{"formula": "WMo3S4Se4", "sg": "P3m1", "case": "neutral Se vacancy (site 1 of 4), 36-atom cell, from the pure elements", "xc": "PBE+D3(BJ)", "E_f [eV]": 2.77}
{"formula": "tetragonal Al6WTa", "sg": "P4/mmm", "case": "neutral W_Ta, 32-atom cell, from the pure elements", "xc": "vdW-DF-C09", "remark": "doubtful: it includes the strain energy of another functional's geometry", "E_f [eV]": 0.74}
{"formula": "orthorhombic AlSc2N3", "sg": "Immm", "case": "neutral v_Sc, 30-atom cell, from the pure elements", "xc": "DFT-PBE", "E_f [eV]": 8.63}
{"formula": "ε-HfH2", "sg": "I4/mmm", "case": "neutral N interstitial, 24-atom cell, H-rich", "xc": "DFT-PBEsol", "E_f [eV]": -0.02}